| Compound | expt. | Functional | Calculated band gap [eV] |
|---|---|---|---|
| trigonal selenium | band gap = 1.8 eV (298 K) | PBE | 0.95 |